compound  space group  system  functional  me* [m₀]
beta-Y2NCl3  C2/m  uniaxial strain ∥ [010]: -1.2%  PBEsol  1.39